DFT results

Crystal & Symmetry & Case & Method & Remark & Result \\
\hline
a-Al$_2$O$_3$ with F coverage of 7.2 nm⁻² & - & surface Al atom (bonded to F and 4 O, and to S of the adsorbate; 1.8 Å below the adsorbate-free surface's top heavy atom) beside intact adsorbed H2S, 0.90 nm⁻² coverage & HSE06 ΔSCF on r2SCAN+rVV10 geometries & its lab check passed, but had no case like this; one small patch, and a learned potential made the glass; the surface is metastable, as it has a lower form; its calibration, in a metal, may not carry over; a bond of the surface opens & core-level Al 2p3/2 binding energy (from the vacuum level of the adsorbate-free surface, calibrated to one measured line) 81.74 eV \\
180° domain wall on (100) in polar orthorhombic (Pca21) HfO$_2$ & - & with the tetragonal pattern reversed and the polar layers in register & HSE06 on r2SCAN+rVV10 geometries & not checked against measurements & wall energy 323.6 mJ/m²; barrier for the whole wall to move one step (with oxygen staying in its cation tetrahedron) 931.7 mJ/m² \\
gas-phase reaction ZnHI → Zn + HI & - & - & PBE0-D3(BJ) & not checked against measurements & reaction enthalpy at 298 K 135.6 kJ/mol; reaction entropy at 298 K and 1 bar 103 J/(mol K) \\
cleavage of the SiF-Si bond beneath the dimer of the H-capped Si9 cage model of Si(100) by HF$_2$⁻ in water & - & associative attack at 1 molar etchant, with 3 more water molecules included explicitly & r2SCAN-D4/SMD//B3LYP-D4 & this method missed its lab check & Gibbs energy of the reactant complex relative to the separated reactants (25 °C) 26.1 kJ/mol; Gibbs energy of the first transition state relative to the separated reactants (Si-F forms, 25 °C) 42.8 kJ/mol; Gibbs energy of the first intermediate relative to the separated reactants (adduct, 25 °C) 25.2 kJ/mol; Gibbs energy of the second intermediate relative to the separated reactants (with the bond broken and a new group on the center, 25 °C) 60.9 kJ/mol; Gibbs energy of the third intermediate relative to the separated reactants (with the bond broken and a new group on the center, 25 °C) 46.9 kJ/mol; Gibbs energy of the product complex relative to the separated reactants (25 °C) -91.0 kJ/mol \\
clean (100)-oriented TiN surface & - & reaction MoO2Cl2 → MoO2Cl* + Cl*, 1.16 nm² surface unit cell & optB88-vdW//r2SCAN+rVV10 & not checked against measurements & reaction energy (from the separated reactants to the adsorbed products) -3.77 eV \\
bare W(110) & - & WCl5 adsorbed on a full inhibitor layer of acetylacetone (enol) (bound by Hacac → C5H7O2* + ½ H2; 2.7 per nm²), less one molecule per cell,, 1.48 nm² cell & r2SCAN+rVV10 & not checked against measurements & molecular adsorption energy (negative if bound) -6.14 eV \\
amorphous Ta$_2$O$_5$ surface with an OH density of 4.7 nm⁻² & - & HfCl4 adsorbed on a full inhibitor layer of (dimethylamino)trimethylsilane (bound by SiMe3(NMe2) + H* → SiC3H9* + C2H7N; 3.9 per nm²), less one molecule per cell,, 1.27 nm² surface unit cell & r2SCAN+rVV10 & not checked against measurements; one patch of a glass that a learned potential made; the slab has a lower form & molecular adsorption energy (negative if bound) -0.87 eV \\
La$_2$Ir$_7$ & R$\bar{3}$m, rhombohedral & relaxed using the r2SCAN functional & PBEsol + Boltzmann transport with a constant relaxation time & the same calculation in r2SCAN missed its lab check on Hall coefficients for a constant mean free path & ordinary weak-field Hall coefficient at 295 K (negative if electron-like) (field along a) 4.32 ×10⁻¹⁰ m³/C; ordinary weak-field Hall coefficient at 295 K (negative if electron-like) (field along c) 2.52 ×10⁻¹⁰ m³/C; ordinary weak-field Hall coefficient at 295 K (negative if electron-like) (averaged over directions) 3.72 ×10⁻¹⁰ m³/C \\